First-principles data

According to DFT (PBEsol), neutral V_Zr (13-fold site) in Zr3S [P1] (simulation box of 32 atoms) has a density of states within about 0.4 eV of the Fermi level of 0.841 states/eV per atom.
According to DFT (PBEsol), a neutral Rh vacancy (site 4 of 4) in Rh7In3 [P-1] (30-atom cell, In-rich) has a formation energy of 1.13 eV.
At the r2SCAN+D3(BJ) level, HfP2O6F2 [P-3m1] (remark: doubtful) shows a hole mass (harmonic mean over directions) of 2.229 m_e.
At the r2SCAN meta-GGA level, a (100)-oriented VTaSi surface [P4/nmm] (film thickness 15.8 Å) shows a surface energy of 2.95 J/m².
According to DFT (PBEsol), a (110)-oriented HfCu2Se2Te surface [C2/m] (film thickness 11.5 Å) has a surface energy of 0.60 J/m².
According to HSE06 hybrid DFT, a (100)-oriented In4Ag surface [I4/m] (film thickness 6.9 Å) has a work function of 4.15 eV.
According to r2SCAN meta-GGA, a (100)-oriented CuScOS surface [P4/nmm] (film thickness 12.6 Å) (remark: doubtful: it includes the strain energy of another functional's geometry) has a surface energy of 0.97 J/m².
At the HSE06 hybrid DFT level, Ag_Ge (site 2 of 2) in HfGe3O8 [P2/m] (site fraction 1/12) shows a lattice constant a of 4.520 Å, a lattice constant b of 2.991 Å, a lattice constant c of 9.057 Å, a mean distance from the doped site to its 6 nearest neighbours of 2.029 Å and a change in volume per atom of 1.271 %.
According to TM, a neutral Bi vacancy in PtPdAuBi [F-43m] (32-atom cell, from the pure elements) (remark: doubtful: it includes the strain energy of another functional's geometry) has a formation energy of 1.70 eV.
According to HISS, a (100)-oriented GaNi2Pt surface [I-4m2] (film thickness 3.7 Å) has a density of states within about 0.2 eV of the Fermi level of 0.464 states/eV per atom.
According to PET-MAD-S 1.6 (machine-learned potential), WHf11O3 [P1] (dopants close together) (remark: doubtful: the cells may differ in a second way, such as a distortion that only some of them made, so their differences needn't come from the stated change) has an interaction energy of the pair (negative for attraction) of -0.490 eV.
According to r2SCAN meta-GGA, the (001) surface of InGa2AlS6 [C2/c] (9.3 Å film) has an electron affinity of 4.79 eV.
According to DFT (PBEsol), neutral V_Co (next to 2 Al and 10 Co) in AlCo5 [P-62m] (36-atom host supercell, Al-rich regime) has a formation energy of 1.59 eV.
At the r2SCAN+rVV10 level, P_Te in Be2SeTe [I-42d] (site fraction 1/16) (remark: doubtful: it includes the strain energy of another functional's geometry) shows a substitution energy of 1.30 eV.
At the optPBE-vdW level, Ge_P in MnLiPO5 [P-1] (site fraction 1/4) shows a computed gap between filled and empty levels of 0.073 eV.
According to DFT-LDA, a (11-20)-oriented Ga4InP5 surface [R3m] (film thickness 5.9 Å) (remark: doubtful: it includes the strain energy of another functional's geometry) has a surface energy of 0.96 J/m².
According to DFT (PBEsol), Pb_Hf (14-fold site) in AlHf3N [Cmcm] (site fraction 1/18) has a density of states within about 0.4 eV of the Fermi level of 0.533 states/eV per atom.
According to MACE-MPA-0 (machine-learned potential), Pt4Ni4Ru4TiTa3 [Immm] has a volume of 14.3 Å³ per atom.
According to SevenNet-0 (machine-learned potential), a (110)-oriented Al5PdRh4 surface [P4/mmm] (film thickness 8.3 Å) has a surface energy of 1.62 J/m².
According to PET-MAD-S 1.6 (machine-learned potential), GaCu3Ca2 [P63/mmc] has a volume of 17.7 Å³ per atom.
At the r2SCAN+rVV10 level, In_Ga in GaCo2Ir2Mn2Si [P-4m2] (site fraction 1/4) shows a density of states within about 0.4 eV of the Fermi level of 0.382 states/eV per atom, a spin polarisation near the Fermi level of 54.93 %, a net spin moment of the cell of 36.57 μB and a largest spin moment on one atom of 3.560 μB.
At the DFT (PBEsol) level, RhNb3 [Fm-3m] shows a density of states within about 0.4 eV of the Fermi level of 0.740 states/eV per atom.
According to r2SCAN meta-GGA, a (100)-oriented Cu2USi2 surface [I4/mmm] (film thickness 7.8 Å) has a net magnetic moment of 0.59 μB per atom.
At the DFT (PBEsol) level, neutral Si_V in V2CSi [P63/mmc] (simulation box of 32 atoms) shows a density of states within about 0.4 eV of the Fermi level of 0.627 states/eV per atom.
At the HSE06 hybrid DFT level, Sr6Se2TeS3 [Cm] shows a volume of 30.2 Å³ per atom.
According to HSE06 hybrid DFT, Cd substituting for Ga (site 3 of 3) in Ga3AlAs4 [P21] (1 in 12) has a computed gap between filled and empty levels of 0.000 eV.
At the r2SCAN+rVV10 level, Fe_Zn (site 3 of 4) in Zn6SSe5 [Pmm2] (site fraction 1/24) shows a net spin moment of the cell of 4 μB and a largest spin moment on one atom of 3.429 μB.
At the PBEsol+DMFT level, Cd_Cr in Cr4MnMgSe8 [I-4m2] (site fraction 1/8) shows a largest lasting moment of a d shell in the paramagnet of 4.699 μB and a largest instantaneous moment of a d shell of 4.735 μB.
At the HSEsol level, ZnRh5W4 [P4/mmm] shows a computed band gap of 0.00 eV.
At the HSE06 hybrid DFT level, Mo_W in WV6Ge [Pm-3] (site fraction 1/4) shows a density of states within about 0.4 eV of the Fermi level of 0.583 states/eV per atom.
According to DFT-LDA, a (101)-oriented rubidium calcium chloride surface [P4/mbm] (film thickness 8.7 Å) has an ionization potential of 7.29 eV.
According to MS1, a (110)-oriented In2PdZr surface [Cmcm] (film thickness 8.1 Å) has a density of states within about 0.2 eV of the Fermi level of 0.492 states/eV per atom.